At the rVV10 level, a sheet of CdSnSCl2 (space group Cmcm) (1 layer) shows a directionally averaged hole effective mass (harmonic mean) of 5.704 m0.
According to r²SCAN, CdHg2S2Se (space group Cmc21) (remark: doubtful: the gap is so narrow that the bands may be inverted) has a directionally averaged hole effective mass (harmonic mean) of 0.121 m0.
According to mBJ, ZrAl2O5 (space group Cmcm) has a directionally averaged hole effective mass (harmonic mean) of 1.450 m0.
At the HSE level, HgBaKSb (space group F-43m) shows a directionally averaged hole effective mass (harmonic mean) of 0.390 m0.
According to r²SCAN, Ga2GeS (space group I-42d) has a directionally averaged hole effective mass (harmonic mean) of 0.254 m0.
According to r2SCAN+D4, Ga2Se5 (space group C2/m) has a directionally averaged hole effective mass (harmonic mean) of 0.735 m0.
According to r²SCAN, Rb4I3BrF4 (space group Amm2) has a directionally averaged hole effective mass (harmonic mean) of 1.301 m0 and a RbIF–RbBrF mixing energy (I4/mmm endmembers as reference) of -6.225 meV per atom.
At the HSE level, NaAgAl2Se4 (space group I-4) shows a directionally averaged hole effective mass (harmonic mean) of 1.453 m0 and a largest normal-mode wavenumber at the simulation cell's Brillouin-zone center of 371.1 cm⁻¹.
According to rVV10, a 2D sheet of HBiSe2O6 (space group Cc) (3-layer-thick film) (remark: doubtful) has a directionally averaged hole effective mass (harmonic mean) of 2.852 m0.
According to WC, GaLaCaS4 (space group P21/m) has a directionally averaged hole effective mass (harmonic mean) of 0.590 m0.
According to LDA, a sheet of Hf2ZrS4Se2 (space group Cm) (1 layer) has a directionally averaged hole effective mass (harmonic mean) of 0.187 m0.
At the LDA level, La4N2O3 (space group C2/m) shows a directionally averaged hole effective mass (harmonic mean) of 1.155 m0.
At the r²SCAN level, Bi3Cs3S3Te2Se (space group Cm) (remark: doubtful) shows a directionally averaged hole effective mass (harmonic mean) of 0.889 m0.
According to r²SCAN, Zn3MgSTe3 (space group Pm) has a directionally averaged hole effective mass (harmonic mean) of 0.295 m0.
According to GGA-PBEsol, In6AsP5 (space group P31m) has a directionally averaged hole effective mass (harmonic mean) of 0.114 m0, a modulus of rigidity (Hill average) of 30.84 GPa, a modulus of elasticity (Hill average) of 79.80 GPa, a largest normal-mode wavenumber at the simulation cell's Brillouin-zone center of 329.3 cm⁻¹, an InP–InAs mixing energy (P63mc endmembers as reference) of 1.847 meV per atom and a Poisson's ratio (Hill) of 0.294.
At the vdW-DF3-opt1 level, Bi3AgO4Br2 (space group Amm2) (remark: doubtful) shows a directionally averaged hole effective mass (harmonic mean) of 3.599 m0.
At the r²SCAN level, Al2AsSb (space group P3m1) shows a directionally averaged hole effective mass (harmonic mean) of 0.277 m0.
According to r2SCAN+rVV10, MnCaCl6 (space group C2) (remark: doubtful) has a directionally averaged hole effective mass (harmonic mean) of 2.705 m0.
According to GGA-PBEsol, Cs2Hg2Br2I3Cl (space group Pm) (remark: doubtful) has a directionally averaged hole effective mass (harmonic mean) of 1.978 m0.
According to LDA, a 2D sheet of CdPSe2S (space group C2/m) (2-layer-thick film) has a directionally averaged hole effective mass (harmonic mean) of 0.541 m0.
At the r2SCAN+rVV10 level, a 2D sheet of CoI3 (space group R-3) (3-layer-thick film) shows a directionally averaged hole effective mass (harmonic mean) of 0.659 m0.
At the WC level, Tl3Rb2KI6 (space group C2/m) shows a directionally averaged hole effective mass (harmonic mean) of 1.222 m0.
At the r²SCAN level, Mg6Si2SO (space group C2/m) (remark: doubtful: the gap is so narrow that the bands may be inverted) shows a directionally averaged hole effective mass (harmonic mean) of 0.244 m0.
At the HSE level, SnBe2GeP4 (space group I-4) shows a directionally averaged hole effective mass (harmonic mean) of 0.255 m0.
At the GGA-PBEsol level, In5P4As (space group I-4) shows a directionally averaged hole effective mass (harmonic mean) of 0.083 m0, a modulus of rigidity (Hill average) of 31.54 GPa, a modulus of elasticity (Hill average) of 81.57 GPa, an elastic modulus C11 of 100.8 GPa and an elastic modulus C12 of 44.21 GPa.
At the r2SCAN+D3(BJ) level, SnSe5 (space group C2/m) (remark: doubtful) shows a directionally averaged hole effective mass (harmonic mean) of 0.485 m0.
At the r2SCAN+rVV10+SOC level, Mo4S2TeSe5 (space group Pm) shows a directionally averaged hole effective mass (harmonic mean) of 0.997 m0 and a Mo2STe3–Mo2SSe3 mixing energy (Pmn21 endmembers as reference) of 7.792 meV per atom.
At the r²SCAN level, NbCuO3 (space group P21/c) (remark: doubtful) shows a directionally averaged hole effective mass (harmonic mean) of 2.446 m0.
At the LDA level, YAsS4 (space group P-1) shows a directionally averaged hole effective mass (harmonic mean) of 1.542 m0.
At the mBEEF level, Ga4AlP2As3 (space group Cm) shows a directionally averaged hole effective mass (harmonic mean) of 0.207 m0.
At the optB88-vdW level, a sheet of HgGaTeI (space group P3m1) (1 layer) shows a directionally averaged hole effective mass (harmonic mean) of 3.236 m0.
According to revTPSS, Pd2Ca3BaO6 (space group C2) has a directionally averaged hole effective mass (harmonic mean) of 1.742 m0.